Simulation summary

| Compound | Space group | Method | net magnetic moment μ [Bohr magnetons per atom] |
|---|---|---|---|
| AlLa2Li | Fm-3m, No. 225 | r²SCAN | 0.00 |
| delafossite CuTaN2 | R-3m | r2SCANh | 0.00 |
| GaLiO4Si | I-4, No. 82 | r²SCAN | 0.00 |
| Cl5NRb2W | I4/mmm, No. 139 | r2SCAN+rVV10 | 0.00 |
| Na3O13Sb5 | R3m, No. 160 | r²SCAN | 0.00 |
| Al2ReW | Pmma, No. 51 | r²SCAN | 0.00 |
| ZrTeI | R-3m | r2SCAN+rVV10 | 0.30 |
| BaPtSi | P-6m2, No. 187 | r²SCAN | 0.00 |